[DFT (r2SCAN)] Na2ZnSn4Ge (I-42d, #122), (001) slab: specific surface energy = 0.6 J/m^2
[DFT (r2SCAN)] CaMg2N2 (P-3m1), (01-11) surface: specific surface energy = 1.0 J/m^2
[r2SCAN+rVV10] ZnI2 (Ibam, #72), (130) slab: specific surface energy = 0.1 J/m^2
[r2SCAN+rVV10] Sr2AgSb (Fm-3m, #225), (331) slab: specific surface energy = 0.7 J/m^2
[DFT (r2SCAN)] Sn16O31 (Fmm2, #42), (001) slab (remark: may be polar): specific surface energy = 1.2 J/m^2
[DFT (r2SCAN)] Cu2SiTe3 (P4_2/mnm, #136), (101) slab: specific surface energy = 0.3 J/m^2
[r2SCAN+U] Lu2Ni2O7 (Fd-3m, #227), (331) slab, spin-restricted (remark: may be polar): specific surface energy = 1.7 J/m^2
[DFT (r2SCAN)] Rh8ZnGeSi2 (Pm, #6), (001) slab: specific surface energy = 1.9 J/m^2
[DFT (r2SCAN)] Fe4Ni3 (P-1, #2), (012) slab: specific surface energy = 2.5 J/m^2
[DFT (r2SCAN)] Mg2ZnN2 (R-3m, #166), (10-11) slab: specific surface energy = 1.0 J/m^2
[r2SCAN+rVV10] AgGe2P3 (Cmc2_1, #36), (001) slab (remark: may be polar): specific surface energy = 1.0 J/m^2
[DFT (r2SCAN)] Sc2TeO6 (P42/mnm), (201) surface: specific surface energy = 1.5 J/m^2
[DFT (r2SCAN)] GeSbTe (P3m1, #156), (01-12) slab (remark: perhaps lowered by a distortion): specific surface energy = 0.3 J/m^2
[DFT (r2SCAN)] Ta3B2 (P4/mbm, #127), (221) slab: specific surface energy = 3.5 J/m^2
[DFT (r2SCAN)] LiZn5Sn5VN12 (Pc), (010) surface: specific surface energy = 1.7 J/m^2
[r2SCAN+rVV10] wurtzite BeO (P63mc), (21-30) surface: specific surface energy = 1.9 J/m^2